## ZrSn2GeSi2N8 (Pm, #6), under uniaxial strain of -3% in the [001] direction
DFT-PBE results
calculated VBM–CBM gap: 1.38 eV